[r2SCAN meta-GGA] Nowotny–Juza ZnLiN (111) surface (remark: may be polar): surface energy = 1.15 J/m²
[r2SCAN meta-GGA] stannite-type InZn2CuSe4 (102) surface (remark: on (102), next to In and Se): barrier to splitting gaseous H2 in r2SCAN = 0.88 eV, energy of H2's fragments side by side in r2SCAN = 0.27 eV, transition-state energy for splitting H2 in r2SCAN = 0.88 eV
[r2SCAN meta-GGA] Ag5Al (C2/m): density = 9.28 g/cm³, energy above competing phases = 27 meV/atom, cohesive energy = 3.02 eV/atom, states at Fermi level = 0.28 per eV per atom
[r2SCAN meta-GGA] GaFe14Mn (Cmmm, #65): shear modulus = 53 GPa, Young's modulus = 143 GPa
[HSE06 hybrid DFT] Ta2Fe4O9 (P-1, #2): calculated band gap = 2.66 eV
[DFT (PBEsol)] Sc2GeN (10-10) surface (P6_3/mmc, #194): surface energy = 1.37 J/m²
[HSE06 hybrid DFT] orthorhombic SiAs2: calculated band gap = 1.50 eV
[r2SCAN meta-GGA] Ni2Ca3Ge3 (Cmcm, #63): volume = 19.8 Å³ per atom